HSE06 hybrid DFT predicts that orthorhombic SrS₃ (strontium trisulfide) in No. 41 has a lowest optical phonon at the zone centre (negative if imaginary) of 10.96 cm⁻¹.